According to LAK + Landauer transport, copper incorporated on the ruthenium sublattice at the Σ5 (210) symmetric tilt grain boundary about [001] in CsCl-type RuAl (GB solute coverage = 0.84 atoms nm⁻²) (remark: the same calculation in r2SCAN missed its lab check on pure metals' clean boundaries; the solute hardly binds there; the solute's site lies off the boundary plane; may not be converged) has a solute-induced increase in specific grain boundary resistance of 0.15 fΩ m², a RA product of 2.10 fΩ m², a mean electron reflectivity of 73.6 % and a Landauer conductance per unit cross-sectional area of 0.3508 ×10¹⁵ S/m².
According to detailed balance with unit sticking on RPBE//rev-vdW-DF2, the Al[CH₃CH(CH₂)CH₃]2F adsorbate on the Al-terminated Ni₂Al₃(101̄1) slab (remark: the same calculation in rev-vdW-DF2 missed its lab check on binding energies) has a log10(k_d/s⁻¹) for desorption at 200 °C of 10.1, a log10(k_d/s⁻¹) for desorption at 300 °C of 11.6 and a log10(k_d/s⁻¹) for desorption at 400 °C of 12.6.
According to PBE0-D3(BJ)/SMD//B3LYP-D4, the aqueous Si(OH)₃-OSi(OH)₃ + H₃PO₄ reaction (Si–O cleavage, SiO₂ cluster model) (4 extra explicit H2O, [etchant] = 1 M, associative pathway) (remark: this method missed its lab check; the change with temperature is unreliable) has a per-bond log10 TST rate (rate in s⁻¹) for 1 M etchant at T = 80 °C of 1.6 and a per-bond log10 TST rate (rate in s⁻¹) for 1 M etchant at T = 160 °C of 1.4.
According to ωB97M-V/SMD//B3LYP-D4, the aqueous cleavage of the Si-C bond of SiF3-CH2Cl (a cluster model of a low-k film, as made or after a plasma) by HF (3 further explicit waters, etchant at 1 mol/L, associative path) (remark: this method missed its lab check) has a ΔG_RC relative to isolated reactants (T = 25 °C) of 27.7 kJ mol⁻¹, a Gibbs energy of the first transition state relative to the separated reactants (Si-F forms, Si-O forms and H transfer, 25 °C) of 54.8 kJ/mol, a relative Gibbs energy of the intermediate adduct (25 °C, separated reactants taken as zero) of 22.6 kJ mol⁻¹, a Gibbs free energy of TS2 (Si–C bond cleavage with H transfer) relative to the separated reactants at 25 °C of 124.6 kJ mol⁻¹ and a Gibbs free energy of the product complex relative to the separated reactants at 25 °C of -90.8 kJ mol⁻¹.